crystal; case; method; remark; result
substitutional Nb at the Ni site 1.7 Å below the Ni/Si-terminated NiSi(111) surface; axes b < a < c; rev-vdW-DF2; metastable, as a structure with a displaced host atom lies lower; "height of Nb above the clean surface's top atoms -1.13 Å; displacement of Nb from the lattice site 0.63 Å; distance from Nb to the nearest Ni 2.53 Å; distance from Nb to the nearest Si 2.53 Å; Bader charge of Nb 0.85 e; largest displacement of a host atom 1.08 Å"
substitutional Nb on one Si site 0.5 Å below the Si-terminated (112) surface of tetragonal MoSi2; Nb relaxes off the site; rev-vdW-DF2; -; "height of Nb above the clean surface's top atoms 0.30 Å; displacement of Nb from the lattice site 1.21 Å; distance from Nb to the nearest Si 2.54 Å; distance from Nb to the nearest Mo 2.70 Å; Bader charge of Nb 0.74 e; largest displacement of a host atom 0.94 Å"